According to rev-vdW-DF2, AlH2(dmap) adsorbed on Al/Cu-terminated η2-CuAl(001) (axes b < c < a) (dmap: 1-dimethylamino-2-propoxide) has a C-O bond length within the adsorbate of 1.43 Å, a Al-N bond length within the adsorbate of 2.09 Å, a longest C-N bond length within the adsorbate of 1.49 Å and a longest Al-H bond length within the adsorbate of 1.79 Å.